amorphous phase of In-Ga-Zn-O with 2:3:1 cation stoichiometry, O atom (bonded to 2 Ga and 1 Zn; 3.33 Å from the defect) at interstitial H (charge +1; as a hydroxyl; nearest metals Ga at 2.5 Å, Ga at 2.6 Å, Ga at 2.6 Å, Zn at 2.7 Å and In at 2.8 Å) | LAK on r²SCAN geometries (remark: such values missed their lab check; a learned potential made the glass) | quadrupole coupling C_Q of ¹⁷O 5.85 MHz
amorphous Ga-Zn mixed oxide with a molar Ga-to-Zn ratio of 2:1, O atom (bonded to 3 Ga and 1 Zn at 1.90 to 2.24 Å), defect-free, quenched sample 3 | HSE06 on r²SCAN geometries (remark: such values missed their lab check; a learned potential made the glass) | quadrupole coupling C_Q of ¹⁷O 3.82 MHz
amorphous In-Ga mixed oxide with a molar In-to-Ga ratio of 1:1, O atom (bonded to 1 In and 2 Ga at 1.89 to 2.12 Å), defect-free, quenched sample 7 | HSE06 on r²SCAN geometries (remark: such values missed their lab check; a learned potential made the glass) | quadrupole coupling C_Q of ¹⁷O 4.96 MHz
amorphous Ga-Zn oxide (Ga:Zn = 1:1), O atom (bonded to 1 Ga and 3 Zn; 3.03 Å from the defect) at an O vacancy (charge 0; the missing O was bonded to 2 Ga and 2 Zn; nearest metals Ga at 1.2 Å, Ga at 1.6 Å, Zn at 2.4 Å, Zn at 2.4 Å and Zn at 3.4 Å) | r2SCAN (remark: such values missed their lab check; a learned potential made the glass) | quadrupole coupling C_Q of ¹⁷O -2.57 MHz | field-gradient asymmetry η 0.31
amorphous phase of In-Ga-Zn-O with 1:1:2 cation stoichiometry, O atom (bonded to 1 Ga and 2 Zn; 3.97 Å from the defect) at interstitial H (charge +1; as a hydroxyl; nearest metals Zn at 2.4 Å, Zn at 2.6 Å, Ga at 2.6 Å, In at 2.8 Å and Ga at 2.8 Å) | HSE06 on r²SCAN geometries (remark: such values missed their lab check; a learned potential made the glass) | quadrupole coupling C_Q of ¹⁷O 4.54 MHz
amorphous In-Zn mixed oxide with a molar In-to-Zn ratio of 2:1, O atom (bonded to 4 In at 2.15 to 2.28 Å), defect-free, quenched sample 4 | r2SCAN (remark: such values missed their lab check; a learned potential made the glass) | quadrupole coupling C_Q of ¹⁷O 1.68 MHz | field-gradient asymmetry η 0.52
amorphous In-Ga mixed oxide with a molar In-to-Ga ratio of 2:1, O atom (bonded to 1 In and 2 Ga; 3.98 Å from the defect) at interstitial H (charge -1; as H on metal; nearest metals Ga at 1.6 Å, In at 2.1 Å, Ga at 3.0 Å, Ga at 3.1 Å and Ga at 3.4 Å) | HSE06 on r²SCAN geometries (remark: such values missed their lab check; a learned potential made the glass; usually not the lowest form at this charge) | quadrupole coupling C_Q of ¹⁷O 4.87 MHz
amorphous Ga-Zn mixed oxide with a molar Ga-to-Zn ratio of 1:2, O atom (bonded to 2 Ga and 1 Zn; 2.59 Å from the defect) at interstitial H (charge -1; as H on metal; nearest metals Zn at 1.6 Å, Zn at 1.7 Å, Zn at 2.9 Å, Zn at 3.1 Å and Ga at 3.2 Å) | r2SCAN (remark: such values missed their lab check; a learned potential made the glass; usually not the lowest form at this charge) | quadrupole coupling C_Q of ¹⁷O 5.97 MHz | field-gradient asymmetry η 0.18
amorphous Ga-Zn mixed oxide with a molar Ga-to-Zn ratio of 5:1, O atom (bonded to 2 Ga and 1 Zn; 3.07 Å from the defect) at interstitial H (charge +1; as a hydroxyl; nearest metals Ga at 2.4 Å, Ga at 2.5 Å, Ga at 2.5 Å, Zn at 3.0 Å and Ga at 3.1 Å) | LAK on r²SCAN geometries (remark: such values missed their lab check; a learned potential made the glass) | quadrupole coupling C_Q of ¹⁷O 4.44 MHz
amorphous phase of In-Ga-Zn-O with 1:3:6 cation stoichiometry, O atom (bonded to 2 Ga and 1 Zn; to 1 Ga and 2 Zn without the defect; 2.52 Å from the defect) at an O vacancy with one H 2.9 Å away (charge -1; as H on metal; the missing O was bonded to 1 Ga and 3 Zn; the metals nearest to the vacant site are Zn at 1.7 Å, Ga at 1.7 Å, Zn at 1.7 Å, Zn at 2.6 Å and Zn at 2.9 Å) | HSE06 on r²SCAN geometries (remark: such values missed their lab check; a learned potential made the glass; metals trap two of the electrons, and in HSE06 such forms are almost never as stable as charge +1) | quadrupole coupling C_Q of ¹⁷O 5.62 MHz
amorphous phase of In-Ga-Zn-O with 1:4:1 cation stoichiometry, O atom (bonded to 1 In and 2 Ga at 1.84 to 2.16 Å), defect-free, quenched sample 5 | r2SCAN (remark: such values missed their lab check; a learned potential made the glass) | quadrupole coupling C_Q of ¹⁷O 6.12 MHz | field-gradient asymmetry η 0.03
amorphous In-Ga oxide (In:Ga = 1:5), O atom (bonded to 3 Ga; 3.22 Å from the defect) at an O vacancy holding one H (charge +1; as H on metal; the missing O was bonded to 3 Ga; nearest metals Ga at 1.8 Å, Ga at 2.0 Å, Ga at 2.1 Å, Ga at 3.1 Å and Ga at 3.6 Å) | r2SCAN (remark: such values missed their lab check; a learned potential made the glass) | quadrupole coupling C_Q of ¹⁷O 5.96 MHz | field-gradient asymmetry η 0.40
amorphous phase of In-Ga-Zn-O with 1:2:1 cation stoichiometry, O atom (bonded to 2 In and 1 Ga; 3.11 Å from the defect) at interstitial H (charge -1; as a hydroxyl; nearest metals Ga at 2.3 Å, Ga at 2.3 Å, Zn at 2.8 Å, Zn at 3.0 Å and In at 3.0 Å) | HSE06 on r²SCAN geometries (remark: such values missed their lab check; a learned potential made the glass; metals trap two of the electrons, and in HSE06 such forms are almost never as stable as charge +1; includes a lasting rearrangement of the glass) | quadrupole coupling C_Q of ¹⁷O 4.03 MHz
amorphous InGaZnO4 (cooled at 3 K/ps), O atom (bonded to 2 In and 2 Zn; 3.55 Å from the defect) at an O vacancy holding two H (charge 0; as two H on metals; the missing O was bonded to 2 In and 2 Zn; nearest metals In at 2.0 Å, Zn at 2.0 Å, Zn at 2.2 Å, In at 2.7 Å and Ga at 3.3 Å) | HSE06 on r²SCAN geometries (remark: such values missed their lab check; a learned potential made the glass; the sign means little, as η is near 1) | quadrupole coupling C_Q of ¹⁷O 3.45 MHz
amorphous phase of In-Ga-Zn-O with 5:1:6 cation stoichiometry, O atom (bonded to 1 In and 3 Zn; 3.02 Å from the defect) at two interstitial H from a split H2 (charge 0; as one H on metal and a hydroxyl; the metals nearest to either H are Zn at 1.7 Å, Zn at 1.8 Å, In at 2.7 Å, Zn at 2.7 Å and Zn at 2.7 Å) | LAK on r²SCAN geometries (remark: such values missed their lab check; a learned potential made the glass) | quadrupole coupling C_Q of ¹⁷O 1.31 MHz
am-Ga₂O₃, O atom (bonded to 4 Ga at 1.88 to 2.25 Å), defect-free, quenched sample 6 | r2SCAN (remark: such values missed their lab check; a learned potential made the glass) | quadrupole coupling C_Q of ¹⁷O 3.46 MHz | field-gradient asymmetry η 0.53